crystal & symmetry & case & theory & remark & result \\
\hline
HfZrTiSe6 & P3m1 & - & r²SCAN & doubtful & average DOS within approximately ±0.2 eV of the Fermi level 0.087 states/eV per atom \\
Cu$_{3}$Ag$_{3}$Sn$_{2}$ & P4mm & -4.5% biaxial strain in (001), no Poisson relaxation & GGA-PBE & - & average DOS within approximately ±0.2 eV of the Fermi level 0.278 states/eV per atom; elastic strain energy 47.02 meV per atom; average in-plane stress (tensile positive) -10.79 GPa \\
WTiO$_{4}$ & Cmmm & +3% [001] uniaxial strain, lateral dimensions fixed & GGA-PBE & - & average DOS within approximately ±0.2 eV of the Fermi level 0.705 states/eV per atom; elastic strain energy 11.81 meV per atom; applied uniaxial stress (σ > 0 for tension) 9.853 GPa \\
VSi$_{4}$C$_{4}$Sn & P3m1 & - & GGA-PBE & - & average DOS within approximately ±0.2 eV of the Fermi level 0.329 states/eV per atom; spin polarisation of the electronic states near the Fermi level -0.20 %; largest on-site spin moment 1.689 Bohr magnetons \\